polar o-phase (Pca21) HfO<sub>2</sub> (111) film with 8 layers of metal ions and vacuum on both sides, polar axis: c, surface substitution: one O by 2 F, substitutions per face: 4, cell area: 45 Å² by r2SCAN+rVV10 (remark: not checked against measurements) => interlayer spacing between cation layers 1 and 2 (numbered from the positively polarized surface) 3.183 Å, interlayer spacing between cation layers 2 and 3 (numbered from the positively polarized surface) 2.942 Å, interlayer spacing between cation layers 3 and 4 (numbered from the positively polarized surface) 2.954 Å, interlayer spacing between cation layers 4 and 5 (numbered from the positively polarized surface) 2.957 Å, interlayer spacing between cation layers 5 and 6 (numbered from the positively polarized surface) 2.953 Å, interlayer spacing between cation layers 6 and 7 (numbered from the positively polarized surface) 2.934 Å
unsupported (112) nanosheet comprising 8 cationic layers of t-ZrO<sub>2</sub> (P42/nmc), planes indexed using lattice constants 3.6, 3.6, 5.2 Å, surface oxygen replaced by NH, 3 on each face of the 37 Å² cell by r2SCAN+rVV10 (remark: not checked against measurements) => distance between cation planes 1 and 2, counting inward from the surface (average of top and bottom faces) 1.557 Å, distance between cation planes 2 and 3, counting inward from the surface (average of top and bottom faces) 1.904 Å, distance between cation planes 3 and 4, counting inward from the surface (average of top and bottom faces) 1.830 Å, distance between cation planes 4 and 5, counting inward from the surface (average of top and bottom faces) 1.804 Å
a free-standing (100) film of 6 cation layers cut from polar orthorhombic (Pca21) Hf0.5Zr0.5O2, polar axis c, Hf and Zr in alternate planes, with 2 HF taken up on each face per 26 Å² cell by r2SCAN+rVV10 (remark: not checked against measurements) => interlayer spacing between cation layers 1 and 2 (numbered from the positively polarized surface) 2.632 Å, interlayer spacing between cation layers 2 and 3 (numbered from the positively polarized surface) 2.623 Å, interlayer spacing between cation layers 3 and 4 (numbered from the positively polarized surface) 2.624 Å, interlayer spacing between cation layers 4 and 5 (numbered from the positively polarized surface) 2.624 Å, interlayer spacing between cation layers 5 and 6 (numbered from the positively polarized surface) 2.636 Å